Simulation summary

Q: What does r2SCAN+rVV10 give for C₃₆H₂₆Cl₂N₂O₈ in P-1?
A: The enthalpy of formation is -0.2 eV per atom.

Task: estimate the r2SCAN+rVV10 result for Tl2CdI2Cl2 in I4/mmm.
Answer: enthalpy of formation -1.0 eV per atom

Task: estimate the r2SCAN meta-GGA result for Ti₂TaCu in P4/mmm.
Answer: enthalpy of formation 0.0 eV per atom

Q: What does r2SCAN meta-GGA give for CeScO₃Cl in C2/m?
A: The enthalpy of formation is -3.5 eV per atom.

Task: estimate the r2SCAN meta-GGA result for YCu₂As₂O₄Se₂ in C2/m.
Answer: enthalpy of formation -1.4 eV per atom

Task: estimate the r2SCAN+U result for MnGe(SO4)3 in R3c.
Answer: enthalpy of formation -1.6 eV per atom

Q: What does r2SCAN+rVV10 give for C₁₁H₁₀N₂O₅ in P-1?
A: The enthalpy of formation is -0.2 eV per atom.

Task: estimate the r2SCAN meta-GGA result for TaCu₂Au₃ in P4/mmm.
Answer: enthalpy of formation 0.0 eV per atom

Q: What does r2SCAN meta-GGA give for K3SrCm2O6 in C2/m?
A: The enthalpy of formation is -2.6 eV per atom.

Task: estimate the r2SCAN+rVV10 result for SrCaY4S8 in R3m.
Answer: enthalpy of formation -2.3 eV per atom

Task: estimate the r2SCAN meta-GGA result for La2ZnRuO6 in R-3.
Answer: enthalpy of formation -2.6 eV per atom

Q: What does r2SCAN meta-GGA give for Sc₂Zr₂BiSb in I4mm?
A: The enthalpy of formation is -0.7 eV per atom.

Q: What does r2SCAN meta-GGA give for Ba₃Pd₂Sn₇ in Cmmm?
A: The enthalpy of formation is -0.6 eV per atom.

Q: What does r2SCAN meta-GGA give for Pd₈ZnSi₂ in C2/m?
A: The enthalpy of formation is -0.5 eV per atom.

Task: estimate the r2SCAN+rVV10 result for IrS₄ in P2₁/c.
Answer: enthalpy of formation -0.3 eV per atom

Task: estimate the r2SCAN meta-GGA result for Th₇Ir₃ in P6₃mc.
Answer: enthalpy of formation -0.7 eV per atom

Q: What does r2SCAN+rVV10 give for K₂Pt(SH)₆ in P-3?
A: The enthalpy of formation is -0.5 eV per atom.

Q: What does r2SCAN meta-GGA give for V₃GeC in Cmcm?
A: The enthalpy of formation is -0.5 eV per atom.

Q: What does r2SCAN meta-GGA give for Mg₂Pt₂Al₃ in C2/m?
A: The enthalpy of formation is -0.8 eV per atom.

Task: estimate the r2SCAN meta-GGA result for Mn₃FeRh₂As₃ in Amm2.
Answer: enthalpy of formation -0.4 eV per atom

Q: What does r2SCAN+rVV10 give for C14H16F5N3O in P-1?
A: The enthalpy of formation is -0.3 eV per atom.

Q: What does r2SCAN meta-GGA give for Gd₂(CO₃)₃ in I2₁3?
A: The enthalpy of formation is -2.4 eV per atom.

Task: estimate the r2SCAN meta-GGA result for BaVSeS2 in Amm2.
Answer: enthalpy of formation -1.6 eV per atom

Q: What does r2SCAN+rVV10 give for Tl₃Y₂PaS₆ in C2/m?
A: The enthalpy of formation is -1.6 eV per atom.